Simulation summary

formula, symmetry, case, functional, remark, result
BiFeO₃, R3m, -, r²SCAN, doubtful, energy relative to the C2/m structure 9.75 meV/atom
Zr₄Ta₃N₇, C2/m, -, GGA-PBEsol, -, density of states within about 0.4 eV of the Fermi level 0.376 states/eV per atom
Mg2Cd2I5Cl3, -, sheet, HSE, -, calculated band gap 3.22 eV
Mn₂PtNi, P4/mmm, -, GGA-PBE, not the ground state, calculated band gap 0.00 eV
Zr₃CN₂, Immm, "ε_[001] = -2%, uniaxial", DFT-LDA, -, density of states within about 0.2 eV of the Fermi level 0.280 states/eV per atom
Au₅Hg, P3m1, -, PET-OMAD-S (machine-learned potential), without LO-TO splitting, highest zone-center phonon 151 cm-1
TiSiC₂, P6₃mc, -, PET-OMat-S (machine-learned potential), -, formation energy -0.11 eV/atom
rock-salt RbH, Fm-3m, +0.75% (001) biaxial strain, GGA-PBE, -, "hole mass (harmonic mean over directions) 0.976 m_e; energy relative to the unstrained cell 0.227 meV/atom; mean in-plane stress, positive in tension 0.195 GPa"